First-principles data

## hexagonal Ti4SiC2O in P63/mmc, No. 194
r2SCAN results
magnetization M: 0.00 Bohr magnetons per atom

## monoclinic copper tungsten molybdenum oxide CuWMoO7 in C2, No. 5
r2SCAN results
density: 5.72 g/cm^3
formation energy with respect to competing phases: 53 meV/atom
atomization energy per atom: 5.60 eV per atom

## monoclinic palladium gold oxide Pd6Au2O9 in C2/c, No. 15
r2SCAN results
formation energy from the elements: -0.44 eV per atom

## tetragonal intermetallic Pd2PbBi4 in I4/mmm, No. 139
optB86b-vdW results
magnetization M: 0.00 Bohr magnetons per atom